MgCdZn4Te6 (Cm) by DFT-HSE06 -> calculated band gap 2.19 eV